We ran r²SCAN on orthorhombic La<sub>2</sub>Ni<sub>2</sub>Si in Immm, #71 and found that its single-crystal elastic constant C44 is 21.2 GPa, its single-crystal elastic constant C55 is 16.9 GPa and its single-crystal elastic constant C66 is 30.1 GPa.
When ZnVP2O7 in P-1 is calculated with r2SCAN+U, the closest P–O contact distance is 1.50 Å, the closest Zn–O contact distance is 2.00 Å and the closest V–O contact distance is 2.11 Å.
When VPtGa in P21/m is calculated with r²SCAN, the 4p orbital population per Ga atom (occupied states) is 2.3 and the centroid of the occupied Ga 4p PDOS (E<sub>F</sub> = 0) is -3.93 eV.
When Ca2La3Ir2 in C2/m is calculated with r²SCAN, the electric field gradient V<sub>zz</sub> at Ca is 2.80 ×10²¹ V/m², the quadrupole asymmetry parameter for calcium is 0.49, the magnitude of the Ca quadrupole coupling constant is 2.76 MHz and the highest pure quadrupole resonance frequency of calcium is 0.576 MHz.
We ran r²SCAN on monoclinic KGaTi<sub>2</sub>O<sub>6</sub> in C2/c, #15 and found that its mean Bader charge on potassium atoms is 0.87 e, its mean Bader charge on gallium atoms is 1.97 e, its mean Bader charge on titanium atoms is 2.29 e and its mean Bader charge on oxygen atoms is -1.24 e.
We ran r²SCAN on cubic TiNiPtAl in F-43m, #216 and found that its small-sphere absorption in water over the 400–700 nm range is 11 μm²/μm³ and its small-sphere absorption in water over the 700–1350 nm range is 7.3 μm²/μm³.
When monoclinic Ba<sub>3</sub>Pt<sub>2</sub>As<sub>4</sub> in C2/m, #12 is calculated with r2SCAN+rVV10, the ⟨V<sub>Bader</sub>⟩(Ba) is 26.1 Å³, the ⟨V<sub>Bader</sub>⟩(Pt) is 27.2 Å³ and the ⟨V<sub>Bader</sub>⟩(As) is 25.5 Å³.
We ran r²SCAN on Mg4PdSb in C2/c and found that its Pd 4d PDOS at E<sub>F</sub> (states/eV/Pd atom) is 0.071, its Sb 5s PDOS at E<sub>F</sub> (states/eV/Sb atom) is 0.026 and its Sb 5p PDOS at E<sub>F</sub> (states/eV/Sb atom) is 0.22.
We ran HSE on tetragonal FrTlTe<sub>2</sub> in I4/mcm, #140 and found that its calculated electronic band gap is 0.92 eV.
When Ti2MnCoIr2Ga2 in P-4m2 is calculated with r²SCAN, the ⟨V<sub>Bader</sub>⟩(Ti) is 9.2 Å³, the ⟨V<sub>Bader</sub>⟩(Mn) is 12.2 Å³, the ⟨V<sub>Bader</sub>⟩(Co) is 12.5 Å³, the ⟨V<sub>Bader</sub>⟩(Ir) is 21.8 Å³ and the ⟨V<sub>Bader</sub>⟩(Ga) is 12.5 Å³.
When orthorhombic EuDyCuS<sub>3</sub> in Pnma, #62 is calculated with r²SCAN, the modulus of elasticity in shear is 37.1 GPa, the elastic modulus (E) is 92.6 GPa, the Poisson's coefficient ν is 0.25, the ρ<sub>calc</sub> is 6.18 g/cm3, the bulk modulus is 60.6 GPa and the A^U is 0.49.
When tetragonal Cr<sub>4</sub>Al<sub>3</sub> in I4/mmm, #139 is calculated with r²SCAN, the plasma frequency ω<sub>p</sub> is 2.21 eV, the √⟨v_F²⟩ is 2.99 ×10⁵ m/s, the ρλ is 32.0 ×10⁻¹⁶ Ω m², the smallest principal plasma frequency is 1.61 eV, the maximum plasma frequency is 2.46 eV and the resistivity–mean free path product along the best axis is 24.6 ×10⁻¹⁶ Ω m².